Simulation summary

When Ti_Si in β-silicon nitride (charge -2, spin 1, about Cs symmetry, nucleus: Si with 4 N at 1.65 to 1.77 Å, 2.82 Å from the atom with the most spin) is calculated with r²SCAN on HSE06 geometries (remark: the isotropic part lacks core polarization), the isotropic ²⁹Si hyperfine coupling a is -9.70 MHz and the axial ²⁹Si hyperfine coupling b (A∥ = a + 2b) is -0.57 MHz.